Within r²SCAN+rVV10, TlMn2Se4 (space group P2/m) is found to have a plasma frequency of 2.26 eV, an rms Fermi velocity ⟨v_F²⟩^(1/2) of 3.44 ×10⁵ m/s, a bulk resistivity × electron mean free path of 36.7 ×10⁻¹⁶ Ω m², a minimum plasma energy ħω_p of 1.84 eV, a largest principal plasma frequency of 2.60 eV and a best-axis ρλ of 29.5 ×10⁻¹⁶ Ω m².
Within r²SCAN+rVV10, Na3ErCl6 (space group P21/c) is found to have a minimum erbium–chlorine bond distance d_min of 2.59 Å and a minimum sodium–chlorine bond distance d_min of 2.69 Å.
Within r²SCAN, Ti3Pt3Al2 (space group P63/mcm) is found to have a distance between nearest aluminum atoms of 2.53 Å and a minimum titanium–platinum bond distance d_min of 2.64 Å.
Within r²SCAN, Ti6AuGa (space group Pm-3) is found to have a Ga quadrupolar coupling constant CQ (absolute value) of 0.207 MHz and a maximum gallium nuclear quadrupole resonance (NQR) frequency of 0.104 MHz.
Within r²SCAN, TlPbIrO4 (space group Imma) is found to have a minimum iridium–oxygen bond distance d_min of 1.97 Å, a minimum lead–oxygen bond distance d_min of 2.40 Å and a minimum thallium–oxygen bond distance d_min of 2.40 Å.
Y2TaPd9 (space group P4/mmm) was studied in r²SCAN, where its ΔEf equals -0.77 eV/atom.
Nb2Rh2In (space group P4/mbm) was studied in r²SCAN, where its Fermi-level DOS projected onto Nb 4d orbitals (per eV per Nb atom) equals 0.76, its Fermi-level DOS projected onto Rh 4d orbitals (per eV per Rh atom) equals 0.36, its Fermi-level DOS projected onto In 5s orbitals (per eV per In atom) equals 0.047 and its Fermi-level DOS projected onto In 5p orbitals (per eV per In atom) equals 0.22.
Nd2CoGe2 (space group C2/m) was studied in r²SCAN, where its maximum sphere-projected spin moment ms without 4f moments equals 1.54 μB.
Within r²SCAN+rVV10, LiTl2AcCl6 (space group P21/c) is found to have a minimum lithium–chlorine bond distance d_min of 2.55 Å, a minimum actinium–chlorine bond distance d_min of 2.86 Å and a minimum thallium–chlorine bond distance d_min of 3.15 Å.
Within r²SCAN, CrPt2Zn (space group I4/mmm) is found to have an intensity reflection coefficient at 450 nm of 61 %, an intensity reflection coefficient at 550 nm of 67 %, an intensity reflection coefficient at 633 nm of 67 % and an intensity reflection coefficient at 650 nm of 66 %.
Rh3AuZn4 (space group Pmmm) was studied in r²SCAN, where its elastic tensor component C11 equals 226 GPa, its elastic tensor component C12 equals 155 GPa, its elastic tensor component C13 equals 151 GPa, its elastic tensor component C22 equals 292 GPa, its elastic tensor component C23 equals 106 GPa and its elastic tensor component C33 equals 287 GPa.
Ca4Ta2O9 (space group P21/c) was studied in HSE06, where its theoretical smallest valence-to-conduction band separation at the same k-point equals 5.62 eV, its theoretical band gap including spin-orbit coupling equals 5.57 eV and its theoretical smallest direct gap including spin–orbit coupling (SOC) equals 5.58 eV.